Simulation summary

LiO<sub>2</sub>RbZn [P3m1] / r²SCAN / V/N: 13.5 Å3/atom
AgAl<sub>2</sub>LiTe<sub>4</sub> [I-42m] / PBEsol / formation enthalpy: -0.46 eV per atom
Y2ScCu2AgO6 [C2] / MACE-MPA-0+D3(BJ) (machine-learned potential) / V/N: 15.0 Å3/atom
Cl<sub>2</sub>O<sub>4</sub>PbSb<sub>2</sub>Sr [Amm2] / PBEsol / formation enthalpy: -1.76 eV per atom